- Ge1 In2 Se2 Si1 [No. 160]: HSE06+D3 volume 25.7 Å^3/atom
- Ag1 Al1 Cu1 Mg1 Se4 [No. 82]: r2SCAN+rVV10 volume 23.6 Å^3/atom
- SrCuZn2 [Cmcm]: r2SCAN volume 20.7 Å^3/atom
- Th3PaC4 (thorium protactinium carbide) [No. 42]: r2SCAN volume 18.6 Å^3/atom
- BaHg2Zn2S5 (barium mercury zinc sulfide) [No. 17]: r2SCAN+rVV10 volume 23.2 Å^3/atom
- Cu2ZnS3 (copper zinc sulfide) [No. 9]: r2SCAN volume 18.0 Å^3/atom
- As2 Br1 Ca2 Pr1 [No. 164]: r2SCAN+rVV10 volume 27.9 Å^3/atom
- Ti3AlO (titanium aluminum oxide) [No. 221]: r2SCAN volume 13.8 Å^3/atom
- Zr-Ti-Ru-Sn compound ZrTiRu4Sn2 [No. 123]: r2SCAN+rVV10 volume 15.8 Å^3/atom
- Ge2 Ir1 O6 [No. 136]: r2SCAN volume 9.8 Å^3/atom
- LiCu2Bi8Sb (lithium copper bismuth antimonide) [No. 156]: r2SCAN+rVV10 volume 29.8 Å^3/atom
- Ca1 La2 S2 Si2 [No. 166]: r2SCAN volume 23.4 Å^3/atom
- Co3 Ge5 Li3 Ni2 Ti5 [No. 5]: r2SCAN+rVV10 volume 12.9 Å^3/atom
- Ni4GaO8 (nickel gallium oxide) [No. 119]: r2SCAN volume 10.0 Å^3/atom
- Dy4 Ge1 Mg2 O12 Zr1 [No. 2]: r2SCAN volume 11.6 Å^3/atom
- Al1 As1 Be4 K1 P3 [No. 44]: r2SCAN+rVV10 volume 16.9 Å^3/atom